- clean Cu(111), surface Cu atom (bonded to 9 Cu, and to Al of the adsorbate; level with the adsorbate-free surface's top heavy atom; one of 2 alike) beside intact adsorbed AlMe3, adsorbed at an areal density of 1.14/nm²: r2SCAN ΔSCF on r2SCAN+rVV10 geometries (remark: its lab check passed, but had no case like this) Cu 2p3/2 binding energy (referenced to the Fermi level, calibrated to one measured line) 932.74 eV, Cu 2p3/2 chemical shift referenced to the substrate's own Cu 2p3/2 line -0.07 eV, Cu 2p3/2 XPS shift due to initial-state effects, measured from the substrate's own peak -0.10 eV, final-state relaxation term in BE(Cu 2p3/2) − BE(substrate Cu 2p3/2) 0.03 eV